formula & space group & case & theory & remark & result \\
\hline
Al2NP & R3m & Si substitutional on Al (4-fold site), 12.5% Si & GGA-PBE & - & lattice constant a 3.460 Å; lattice constant c 17.41 Å; mean distance from the doped site to its nearest neighbour 1.832 Å; change in volume per atom -1.584 % \\
CHfNZr & P4/mmm & - & GGA-PBE & without LO-TO splitting & highest zone-center phonon 532 cm⁻¹ \\
IIn & Cmcm & - & HSE06@PBE & - & theoretical smallest direct gap 1.765 eV \\
LuTlAsCl & R3m & - & PBE+D3(BJ) & - & volume 28.0 Å³ per atom \\
AlF5K2 & P4/mmm & - & GGA-PBEsol & - & formation energy -3.27 eV per atom \\
GaGeTe & - & neutral antisite Te on the Ge sublattice in a sheet, 24-atom cell, from the pure elements & GGA-PBE & - & formation energy 1.33 eV \\
TlGaGe2Te2 & R3m & neutral Ge-on-Tl antisite, 24-atom cell, from the pure elements & PET-OMat-S+D3(BJ) (machine-learned potential) & - & formation energy -0.13 eV \\
Cu2InGaO4 & Pnnm & - & GGA-PBE & - & formation energy -1.20 eV per atom \\